{"formula": "hydrogen interstitial defect in a-Ga-Zn-O, Ga/Zn = 1/1", "case": "mean over sites", "xc": "HISS", "remark": "a learned potential made the glass; leaves out levels buried in the valence band, so may be too shallow", "ε_occ(H) − E_CBM, q = -1 [eV]": -3.23}
{"formula": "interstitial H in amorphous In-Zn oxide (In:Zn = 1:1)", "case": "mean over sites", "xc": "HISS", "remark": "a learned potential made the glass; leaves out levels buried in the valence band, so may be too shallow; some of its traps are shallow in r2SCAN, and may ionise in a larger cell", "ε_occ(H) − E_CBM, q = -1 [eV]": -2.31}